According to r2SCAN+rVV10, P2 Rb1 S6 Sb1 in P2_1 has an average Rb Bader charge of 0.84 e, an average Sb Bader charge of 1.34 e, an average P Bader charge of 1.37 e and an average S Bader charge of -0.82 e.
At the HSE06 level, Ag1 As1 Ba1 Te3 in P2_1/m shows a calculated band gap of 0.62 eV.
According to r2SCAN, Ca1 Cu1 Ni1 Zn1 in R3m has a hyperbolic window width of 0.00 eV and an average interband dielectric loss factor ε″ over the 800–2500 nm band of 18.
At the r2SCAN level, Li3 S6 Sc2 Ti1 in C2/m shows an E_form of -1.88 eV atom⁻¹.